Compound  System  Method  ∠(H–Ta–N)_max [degrees]
gaseous Ta(NEt)H3⁻  doublet, anion of: (ethylimido)trihydridotantalum  ωB97X-D3(BJ)  114